Computed values

Calculations on ferberite (FeWO<sub>4</sub>) (space group P2/c, monoclinic) with BLYP yield a net spin moment of 0.67 μB per atom. With DFT (PBEsol), we obtain for TiTa<sub>2</sub>NbO<sub>8</sub> (space group Imm2, orthorhombic) a net spin moment of 0.06 μB per atom. Calculations on Fe4MgPb (space group P-6m2) (at 10 GPa) with DFT (PBEsol) yield a net spin moment of 1.46 μB per atom. With r2SCAN meta-GGA, we obtain for Fe<sub>4</sub>GeO<sub>8</sub> (space group P-1, triclinic) a net spin moment of 0.00 μB per atom.